Calculated properties

Q: What does LDA give for AgCu5Cl6 in P3m1 (-1.5% uniaxial strain along [11-20])?
A: The calculated band gap is 0.37 eV.